compound & symmetry & system & theory & remark & result \\
\hline
trigonal InBSb2 & P3m1, No. 156 & - & PBE & - & density of states within about 0.2 eV of the Fermi level 0.268 states/eV per atom; mean Fermi velocity 4.317 10⁵ m/s \\
CrPCl & - & freestanding sheet, +3% in-plane uniaxial strain perpendicular to the shortest lattice vector & PBE & doubtful & ionization energy 6.32 eV \\